Computed values

La3YPo4 [Pm-3m]
functional: r2SCAN
density: 7.824 g/cm³
mean distance to the nearest neighbour: 3.289 Å
lattice constant a: 6.579 Å
mean distance from La to its 6 nearest neighbours: 3.289 Å
mean distance from Y to its 6 nearest neighbours: 3.289 Å